{"compound": "tetragonal Nb8Rh(110)", "space_group": "No. 139", "system": "20.5 Å slab", "method": "DFT (LDA)", "remark": "doubtful: it includes the strain energy of another functional's geometry", "γ_surf [J m⁻²]": 2.85}
{"compound": "Au3Ag3In2", "space_group": "P3m1", "system": "(11-20) surface, 4.4 Å film", "method": "DFT (r2SCAN)", "remark": "doubtful: it includes the strain energy of another functional's geometry", "γ_surf [J m⁻²]": 0.75}
{"compound": "orthorhombic AuAg4In(100)", "space_group": "No. 65", "system": "8.2 Å slab", "method": "DFT (LDA)", "remark": "doubtful: it includes the strain energy of another functional's geometry", "γ_surf [J m⁻²]": 1.41}
{"compound": "orthorhombic Mn6Rh5Pd(010)", "space_group": "No. 65", "system": "12.7 Å slab", "method": "MACE-MPA-0 (machine-learned potential)", "γ_surf [J m⁻²]": 1.80}
{"compound": "tetragonal Hf2Pd3Ag(110)", "space_group": "No. 99", "system": "9.7 Å slab", "method": "hybrid DFT (HSE06)", "remark": "doubtful: it includes the strain energy of another functional's geometry", "γ_surf [J m⁻²]": 1.63}
{"compound": "RhAg2Zn5", "space_group": "I4/mmm", "system": "(100) surface, 7.8 Å film", "method": "hybrid DFT (HSE06)", "remark": "doubtful: it includes the strain energy of another functional's geometry", "γ_surf [J m⁻²]": 1.10}
{"compound": "orthorhombic HfW2RuO8(010)", "space_group": "No. 35", "system": "10.3 Å slab", "method": "r2SCAN+rVV10", "γ_surf [J m⁻²]": 1.37}
{"compound": "cubic Nb3Rh(110)", "space_group": "No. 225", "system": "6.8 Å slab", "method": "PET-MAD-S 1.6 (machine-learned potential)", "γ_surf [J m⁻²]": 2.43}
{"compound": "rhombohedral Sr2IrZn(11-20)", "space_group": "No. 160", "system": "6.5 Å slab", "method": "hybrid DFT (HSE06)", "remark": "doubtful: it includes the strain energy of another functional's geometry", "γ_surf [J m⁻²]": 0.72}
{"compound": "orthorhombic V2Ni3(100)", "space_group": "No. 63", "system": "19.0 Å slab", "method": "hybrid DFT (HSE06)", "remark": "doubtful: it includes the strain energy of another functional's geometry", "γ_surf [J m⁻²]": 2.11}
{"compound": "tetragonal CuGa2Te4(101)", "space_group": "No. 121", "system": "10.3 Å slab", "method": "hybrid DFT (HSE06)", "remark": "doubtful: it includes the strain energy of another functional's geometry", "γ_surf [J m⁻²]": 0.40}
{"compound": "tetragonal Ti2RuSi2(100)", "space_group": "No. 127", "system": "6.1 Å slab", "method": "DFT-PBEsol", "γ_surf [J m⁻²]": 2.49}